DFT results

When the (11-20) surface plane of Cd4CsAs3 (R-3m, rhombohedral) (film 11.2 angstroms in thickness) is calculated with r2SCAN, the surface energy is 0.39 J/m2.